Calculated properties

[LAK ΔSCF on r2SCAN geometries] amorphous ternary oxide containing indium and zinc in a mole ratio of 5 to 1, O atom (neighbours In at 2.10 Å (which has 5 O), In at 2.13 Å (6 O), Zn at 2.14 Å (5 O), In at 2.18 Å (5 O)), defect-free, melt-quenched sample 7 (remark: not checked against measurements; a learned potential made the glass): E_B(O 1s) − ⟨E_B(O 1s, defect-free film)⟩ = -0.45 eV
[HSE06 ΔSCF] amorphous InGaZn4O7 with an amorphous Al2O3 overlayer, O atom (bonded to 3 Al at 1.82 to 1.88 Å and 1 Zn at 2.23 Å; 4.6 Å from the defect's centre; 0.2 Å into the amorphous Al2O3 from the interface) at an O vacancy (charge +2; 2.2 Å into the amorphous InGaZn4O7 from the interface) in a stack (remark: atoms' shifts narrowly missed their lab check; one small model of the interface): O 1s CLS vs. the same atom with the defect absent = 0.81 eV
[r2SCAN ΔSCF] β-Ga2O3 (C2/m), Pd on Ga's site, charge +1, on the Ga site with 6 O at 1.94 to 2.07 Å, atom: O with 2 Ga at 1.86 to 1.97 Å and 1 Pd at 1.99 Å, 2.0 Å from the defect (remark: such values missed their lab check): oxygen 1s core-electron binding energy minus its value at the same site in the defect-free lattice = 0.59 eV, O 1s core-level shift with respect to the site-averaged pristine bulk value = 0.37 eV, O 1s BE shift due to initial-state effects, relative to the same lattice site in the pristine bulk = 1.13 eV, ΔE_B(O 1s) due to final-state effects (vs. the same site in the pristine host) = -0.54 eV
[HSE06 ΔSCF on r2SCAN geometries] amorphous ternary oxide containing indium and gallium in a mole ratio of 1 to 1, hydroxyl's O at interstitial H (charge -1; with two electrons trapped on metals) (remark: a learned potential made the glass; without the cell's charged background, about 0.2 eV higher per unit of positive charge; some sites may ionize in a larger cell; some sites aren't minima in HSE06; most sites include a lasting rearrangement of the glass; most sites are probably less stable than at charge +1): O 1s BE shift vs. the defect-free film's O mean (average of 32 sites) = 1.00 eV, XPS binding-energy shift of O 1s from the oxygen average in the defect-free film (lowest value among 32 sites) = 0.08 eV, XPS binding-energy shift of O 1s from the oxygen average in the defect-free film (highest value among 32 sites) = 2.24 eV, ΔE_B(O 1s) relative to the O average in the defect-free film (mean of the 3 sites coordinated to 2 Ga) = 1.31 eV, mean O 1s binding-energy shift of the 9 sites coordinated by 2 In and 1 Ga, referenced to the mean for O in the defect-free film = 1.14 eV, ΔE_B(O 1s) relative to the O average in the defect-free film (mean of the 7 sites coordinated to 3 In) = 1.01 eV
[PBEsol ΔSCF on r2SCAN+rVV10 geometries] hydroxylated hexagonal La2O3(0001) (10.0 OH/nm²), surface O atom (bonded to H and 2 La, and to Ta of the adsorbate; 0.1 Å above the adsorbate-free surface's top heavy atom) beside the adsorbed product of the step O-Ta(NtBu)(NEt2)2* + H2O → O-Ta(NtBu)(NEt2)(OH)* + HNEt2 (earlier: Ta(NtBu)(NEt2)3 binds at O-H and loses NEt2 as HNEt2), areal coverage of 0.83 per square nanometer (remark: its lab check passed, but had no case like this; one of several forms of this termination; the surface is metastable, as it has a lower form; the substrate's O line converged slowly; the product may have lower forms; a little less sure, as it converged slowly): ΔE_B(O 1s) relative to the substrate line = 2.41 eV
[r2SCAN ΔSCF] wurtzite GaN, indium-for-gallium substitution adjacent to an oxygen-for-nitrogen substitution (In_{Ga}–O_{N}), charge +1, atom: O with 3 Ga at 2.00 to 2.02 Å and 1 In at 2.17 Å, part of the defect (remark: such values missed their lab check): O 1s core-level binding energy shift relative to substitutional O on the N site in charge state +1 = -0.08 eV, initial-state component of the O 1s XPS chemical shift, referenced to oxygen substituting for nitrogen in the +1 charge state = -0.09 eV, core-hole screening contribution to the O 1s binding-energy shift with respect to substitutional O_N with charge +1 = 0.01 eV
[r2SCAN ΔSCF] a-In–Ga–Zn–O with cation ratio In:Ga:Zn = 2:2:1, O atom (of a hydroxyl; neighbours In at 2.17 Å (which has 5 O), In at 2.28 Å (6 O); H at 0.970 Å; 0.97 Å from the defect) at interstitial H (charge -1; as a hydroxyl; nearest metals In at 2.6 Å, Ga at 2.7 Å, In at 2.8 Å, Ga at 2.8 Å and In at 2.8 Å) (remark: a learned potential made the glass; metals trap two of the electrons, and in HSE06 such forms are almost never as stable as charge +1; includes a lasting rearrangement of the glass; without the cell's charged background, about 0.2 eV higher per unit of positive charge): E_B(O 1s) − ⟨E_B(O 1s, defect-free film)⟩ = 0.80 eV
[HSE06 ΔSCF] Si4O5N2 on Si(001), O atom (bonded to 2 Si at 1.60 to 1.61 Å with an angle of 164°; 3.5 Å from the defect's centre; 0.6 Å into the amorphous Si4O5N2 from the interface) at a Si dangling bond (backed by three Si, a model of the Pb1 centre) with added SH (charge 0; 0.4 Å into the Si from the interface) in a stack (remark: atoms' shifts narrowly missed their lab check; one small model of the interface): O 1s binding energy shift relative to the average inside the defect-free amorphous Si4O5N2 = -0.56 eV